Formula & Symmetry & Functional & Result \\
\hline
hexagonal Hf₂SiN & P6₃/mmc, No. 194 & DFT (r2SCAN) & density ρ 11.23 g/cc; E_hull (compound itself excluded from the hull) 209 meV atom⁻¹; atomisation energy per atom 6.72 eV per atom; N(EF) 0.33 per eV per atom \\
tetragonal Mg₃Au₂Hg & P4/mmm, No. 123 & DFT (r2SCAN) & density ρ 10.06 g/cc; E_hull (compound itself excluded from the hull) -2 meV atom⁻¹; atomisation energy per atom 2.56 eV per atom; N(EF) 0.27 per eV per atom \\
hexagonal Mg₁₄AlBi & P6̄m2, No. 187 & r2SCAN, with independent particles & k_film(193 nm) 1.57; film refractive index at 193 nm 0.15 \\
hexagonal Ta₅Si₃N(112̄2) & P6₃/mcm, No. 193 & DFT (r2SCAN) & γ_surf 2.1 J/m² \\
orthorhombic NdCo₂In & Pmma, No. 51 & DFT (r2SCAN) & density ρ 8.09 g/cc; E_hull (compound itself excluded from the hull) 72 meV atom⁻¹; N(EF) 0.58 per eV per atom \\
rhombohedral Li₂BaMg₂Si₂ & R3̄m, No. 166 & rev-vdW-DF2 & calculated electronic band gap 0.0 eV \\
rhombohedral lead diselenide & R3̄m, No. 166 & r2SCAN+rVV10 & ΔEf -0.1 eV per atom \\
orthorhombic BaTa₆O₁₆ & Amm2, No. 38 & r2SCANh & calculated electronic band gap 3.6 eV \\